[GGA-PBEsol] Ir2PtNiSi4 (iridium platinum nickel silicide) in Amm2: density of states within about 0.2 eV of the Fermi level = 0.285 states/eV per atom
[r2SCAN-L] Sr2Pt4Si3 (strontium platinum silicide) in I-4m2: density of states within about 0.2 eV of the Fermi level = 0.584 states/eV per atom
[r²SCAN] YCo2NiGa4 intermetallic in R-3m, -1% strain applied along the [0001] axis: density of states within about 0.2 eV of the Fermi level = 0.524 states/eV per atom, energy relative to the unstrained cell = 0.707 meV/atom, uniaxial stress, positive in tension = -1.525 GPa
[SCAN] BaLaMnO4 in I4mm: density of states within about 0.2 eV of the Fermi level = 0.135 states/eV per atom, spin polarisation near the Fermi level = 100 %, largest spin moment on one atom = 3.737 μB
[LAK] TiCrAs in P-62m: density of states within about 0.2 eV of the Fermi level = 0.583 states/eV per atom
[GGA-PBEsol] MgCo2O3 (magnesium cobalt oxide) in Cmmm: density of states within about 0.2 eV of the Fermi level = 0.930 states/eV per atom, spin polarisation near the Fermi level = -70.14 %, largest spin moment on one atom = 1.480 μB
[SG4] Ca8Co intermetallic in Fm-3m (remark: doubtful): density of states within about 0.2 eV of the Fermi level = 0.797 states/eV per atom
[GGA-PBEsol] CaIr2In2 in I4/mmm, started as Fmmm: density of states within about 0.2 eV of the Fermi level = 0.439 states/eV per atom
[AM05] HfTiMo2Si4 (hafnium titanium molybdenum silicide) in Pmm2: density of states within about 0.2 eV of the Fermi level = 0.459 states/eV per atom
[PBEsol+SOC] CoLa2C2 (cobalt lanthanum carbide) in I4/mmm: density of states within about 0.2 eV of the Fermi level = 0.798 states/eV per atom, largest spin moment on one atom = 0.310 μB, largest orbital moment on one atom, in size = 0.010 μB
[GGA-PBEsol] Y5SeP4 in R-3m, on the lattice of Sc5SeP4: density of states within about 0.2 eV of the Fermi level = 0.169 states/eV per atom
[mTASK] V2CSn in Ama2: density of states within about 0.2 eV of the Fermi level = 0.579 states/eV per atom
[LDA] V2Cu3 intermetallic in I4/mmm (remark: doubtful: the average over energy may be far from the value at the Fermi level itself, and can even change the other way): density of states within about 0.2 eV of the Fermi level = 0.994 states/eV per atom
[vdW-DF-cx] HfTa3N4 (hafnium tantalum nitride) in C2/m: density of states within about 0.2 eV of the Fermi level = 0.310 states/eV per atom
[GGA-PBEsol] In2Sc6CN in P4/mmm: density of states within about 0.2 eV of the Fermi level = 0.377 states/eV per atom, shear modulus (Hill average) = 88.81 GPa, Young's modulus (Hill average) = 209.9 GPa, elastic constant C11 = 232.2 GPa, elastic constant C12 = 48.50 GPa, elastic constant C13 = 48.42 GPa
[rSCAN] BaYTi2O6 (barium yttrium titanium oxide) in P4/mmm: density of states within about 0.2 eV of the Fermi level = 0.270 states/eV per atom
[AM05] Zr4RuSi4 (zirconium ruthenium silicide) in C2/m, sheared by +3.6% between the [010] and [001] axes: density of states within about 0.2 eV of the Fermi level = 0.480 states/eV per atom
[r2SCAN+D3(BJ)] Nb2MoTe6 in C2/m, -0.5% biaxial strain in the (100) plane: density of states within about 0.2 eV of the Fermi level = 0.308 states/eV per atom, energy relative to the unstrained cell = 0.492 meV/atom, mean in-plane stress, positive in tension = -0.440 GPa
[HSE06] Nb2NiBi intermetallic in P2_1/m, (010) biaxial strain, ε = +1%: density of states within about 0.2 eV of the Fermi level = 0.545 states/eV per atom, energy relative to the unstrained cell = 1.184 meV/atom, mean in-plane stress, positive in tension = 0.978 GPa
[GGA-PBEsol] Mo2VSe2Te4 in P3m1, cell parameters taken from HfMo2Se2Te4: density of states within about 0.2 eV of the Fermi level = 0.220 states/eV per atom, spin polarisation near the Fermi level = 45.03 %, largest spin moment on one atom = 1.664 μB
[mBEEF] LaGa2 intermetallic in Fd-3m: density of states within about 0.2 eV of the Fermi level = 0.535 states/eV per atom
[LDA] MgInSnSb (magnesium indium tin antimonide) in P4mm, +0.75% strain applied along the [001] axis (remark: doubtful): density of states within about 0.2 eV of the Fermi level = 0.418 states/eV per atom, mean Fermi velocity = 9.064 10⁵ m/s
[OFR2] PdSnTe3Se in P3m1, (0001) biaxial strain, ε = +0.75%: density of states within about 0.2 eV of the Fermi level = 0.418 states/eV per atom
[r²SCAN] Sr2Cu3O5 (strontium copper oxide) in Cmmm, (010) biaxial strain, ε = -2%: density of states within about 0.2 eV of the Fermi level = 0.298 states/eV per atom, energy relative to the unstrained cell = 5.850 meV/atom, mean in-plane stress, positive in tension = -3.643 GPa